Relaxed structures from a DFT study of RuF5 adsorbed on Ru/Si-terminated CsCl-type RuSi(110) precovered with 16.5 Ru per nm²

They can include metastable forms and reference structures, such as a clean host or a free molecule. Learned potentials proposed many of the starting structures, and made any amorphous part.

A slab (F5Ru49Si32), relaxed in rev-vdW-DF2 with the first 32 atoms held:
86
Lattice="10.1525 0 0 -3.3842 9.5719 0 0 0 25" pbc="T T F"
Ru 0.846 1.196 6
Si 3.384 1.196 6
Ru 5.922 1.196 6
Si 8.46 1.196 6
Si 0 3.59 6
Ru 2.538 3.59 6
Si 5.076 3.59 6
Ru 7.614 3.59 6
Ru -0.846 5.982 6
Si 1.692 5.982 6
Ru 4.23 5.982 6
Si 6.768 5.982 6
Si -1.692 8.375 6
Ru 0.846 8.375 6
Si 3.384 8.375 6
Ru 5.922 8.375 6
Si 0 0 8.072
Ru 2.538 0 8.072
Si 5.076 0 8.072
Ru 7.614 0 8.072
Ru -0.846 2.393 8.072
Si 1.692 2.393 8.072
Ru 4.23 2.393 8.072
Si 6.768 2.393 8.072
Si -1.692 4.786 8.072
Ru 0.846 4.786 8.072
Si 3.384 4.786 8.072
Ru 5.922 4.786 8.072
Ru -2.538 7.179 8.072
Si 0 7.179 8.072
Ru 2.538 7.179 8.072
Si 5.076 7.179 8.072
Ru 0.884 1.171 10.129
Si 3.381 1.203 10.136
Ru 5.95 1.177 10.093
Si 0.002 3.566 10.132
Ru 2.491 3.622 10.102
Si 5.069 3.59 10.136
Ru 7.587 3.61 10.124
Ru -0.826 5.968 10.132
Si 1.715 5.988 10.132
Ru 4.267 5.955 10.128
Ru 0.817 8.395 10.124
Ru 5.905 8.388 10.149
Si 8.451 1.191 10.16
Si 6.763 5.984 10.153
Si -1.696 8.38 10.152
Si 3.387 8.386 10.16
Ru 4.226 2.396 12.038
Ru -0.829 2.396 12.106
Ru 2.54 7.16 12.102
Si 10.124 0.028 12.239
Si 6.787 2.426 12.206
Si -1.687 4.784 12.19
Ru 0.874 4.765 12.235
Si 0.004 7.174 12.192
Si 5.04 7.197 12.237
Ru 7.612 7.182 12.185
Si 1.668 9.543 12.205
Ru 7.563 0.035 12.261
Si 1.726 2.399 12.275
Si 3.389 4.752 12.276
Ru 5.93 4.801 12.271
Ru -0.857 9.56 12.272
Ru 5.747 1.32 14.053
Ru 7.783 3.562 14.102
Ru -0.849 5.983 14.102
Ru 0.933 8.225 14.102
Ru 5.879 8.404 14.118
Ru 0.783 1.238 14.156
Ru 2.856 3.362 14.212
Ru 4.17 6.031 14.156
Ru 0.22 3.696 14.5
Ru 1.667 5.742 14.498
Ru 6.77 5.965 14.482
Ru -1.673 8.379 14.482
Ru 3.22 0.826 14.829
Ru 8.266 1.12 14.753
Ru 5.369 3.87 14.829
Ru 3.399 8.596 14.76
Ru 6.354 0.894 16.549
F 4.301 0.661 16.551
F 5.891 2.907 16.55
F 8.367 1.173 16.793
F 3.371 8.474 16.799
F 6.107 1.069 18.418

A slab (F5Ru49Si32), relaxed in rev-vdW-DF2 with the first 32 atoms held:
86
Lattice="10.1525 0 0 -3.3842 9.5719 0 0 0 25" pbc="T T F"
Ru 0.846 1.196 6
Si 3.384 1.196 6
Ru 5.922 1.196 6
Si 8.46 1.196 6
Si 0 3.59 6
Ru 2.538 3.59 6
Si 5.076 3.59 6
Ru 7.614 3.59 6
Ru -0.846 5.982 6
Si 1.692 5.982 6
Ru 4.23 5.982 6
Si 6.768 5.982 6
Si -1.692 8.375 6
Ru 0.846 8.375 6
Si 3.384 8.375 6
Ru 5.922 8.375 6
Si 0 0 8.072
Ru 2.538 0 8.072
Si 5.076 0 8.072
Ru 7.614 0 8.072
Ru -0.846 2.393 8.072
Si 1.692 2.393 8.072
Ru 4.23 2.393 8.072
Si 6.768 2.393 8.072
Si -1.692 4.786 8.072
Ru 0.846 4.786 8.072
Si 3.384 4.786 8.072
Ru 5.922 4.786 8.072
Ru -2.538 7.179 8.072
Si 0 7.179 8.072
Ru 2.538 7.179 8.072
Si 5.076 7.179 8.072
Ru 0.895 1.162 10.104
Si 3.383 1.219 10.134
Ru 5.95 1.175 10.124
Si 8.468 1.197 10.134
Si 0.002 3.583 10.134
Ru 2.501 3.614 10.13
Ru 7.585 3.61 10.093
Ru -0.815 5.963 10.122
Ru 4.248 5.969 10.149
Si -1.713 8.37 10.132
Ru 0.824 8.391 10.136
Ru 5.886 8.403 10.126
Si 5.084 3.595 10.162
Si 1.696 5.978 10.153
Si 6.765 5.972 10.16
Si 3.39 8.373 10.152
Ru -0.842 2.39 12.037
Ru 4.215 2.389 12.107
Ru -2.537 7.2 12.098
Si 5.068 0.003 12.191
Si 6.751 2.363 12.204
Si -1.669 4.814 12.198
Si 3.414 4.761 12.244
Si -0.006 7.188 12.197
Ru 2.54 7.176 12.184
Si 5.111 7.16 12.235
Ru 2.503 0.029 12.252
Si 10.139 0.028 12.27
Si 1.662 2.398 12.264
Ru 0.857 4.799 12.27
Ru 5.975 4.754 12.262
Ru 4.223 9.556 12.267
Ru 5.765 1.222 14.1
Ru 7.79 3.469 14.051
Ru 4.279 5.958 14.122
Ru -0.94 6.121 14.099
Ru 0.866 8.368 14.106
Ru 0.558 1.409 14.193
Ru 2.608 3.537 14.156
Ru 5.994 8.314 14.154
Ru 3.177 1.075 14.519
Ru 1.672 5.965 14.48
Ru 3.398 8.398 14.481
Ru -1.655 8.595 14.509
Ru 5.265 3.653 14.748
Ru 8.191 0.922 14.809
Ru 0.166 3.947 14.819
Ru 6.748 5.749 14.776
F 7.648 1.866 16.537
Ru 7.189 3.877 16.548
F -0.91 4.104 16.547
F 5.175 3.606 16.79
F 6.794 5.871 16.811
F 7.441 3.7 18.416
